Computed values

* P-for-Si substitution in the near-interface region of SiO2 on polar-oriented 4H-SiC, 2.3 Å into the amorphous SiO2 from interface 2, the C face, (000-1), of 4H-SiC against SiO2, at a site bonded to 1 C + 3 O: TASK (remark: one site in one model; one charge is only metastable; its depth differs with its charge; the same calculation in HSE06 missed its lab check) transition level above valence band of 4H-SiC (+1/0) 3.88 eV